DFT results

DFT (LDA) predicts that C<sub>4</sub>Ti<sub>3</sub>W<sub>3</sub> (space group P3m1) (remark: doubtful: it includes the strain energy of another functional's geometry) has a formation energy of -0.23 eV per atom.
TPSS gives full-Heusler MnRh<sub>2</sub>Si a formation energy of -0.62 eV per atom.
DFT-r2SCAN gives IrRh<sub>7</sub> (space group Fm-3m) a formation energy of -0.01 eV per atom.
PET-OMat-S (machine-learned potential) predicts that Cd<sub>3</sub>Ni (space group Pm-3m) has a formation energy of 0.07 eV per atom.
DFT-PBEsol gives Cr2TiZr2N5 (space group R3m) a formation energy of -1.37 eV per atom.
DFT-r2SCAN gives Tl4SiGeS10 (space group P1) a formation energy of -0.27 eV per atom.
DFT-PBEsol predicts that Co4Ge (space group C2/c) has a formation energy of -0.05 eV per atom.
DFT-PBEsol gives ordered Mg<sub>0.75</sub>Zn<sub>0.25</sub>Se<sub>0.25</sub>S<sub>0.5</sub>Te<sub>0.25</sub> (space group Fmm2) a formation energy of -1.06 eV per atom.
MS2 gives Sn3CuNi2 (space group R-3c) (remark: doubtful: it includes the strain energy of another functional's geometry) a formation energy of -0.24 eV per atom.
rev-vdW-DF2 predicts that CGe<sub>2</sub>Sn (space group P3m1) has a formation energy of 1.08 eV per atom.
optB86b-vdW predicts that Ni7Al (space group Fm-3m) has a formation energy of -0.21 eV per atom.
rev-vdW-DF2 predicts that ordered TaReSe<sub>2.5</sub>Te<sub>1.5</sub> (space group P3m1) has a formation energy of -0.30 eV per atom.
DFT-HSE06 predicts that CsLiOsO4 (space group I-4) has a formation energy of -1.29 eV per atom.
r2SCAN+D3(BJ) gives copper(II) hexafluorozirconate (space group R-3) a formation energy of -3.14 eV per atom.
DFT-r2SCAN predicts that AgMgSc<sub>2</sub> (space group Cmcm) has a formation energy of -0.17 eV per atom.
DFT-HSE06 gives YCrRh6 (space group P4/mmm) (remark: doubtful: it includes the strain energy of another functional's geometry) a formation energy of -0.22 eV per atom.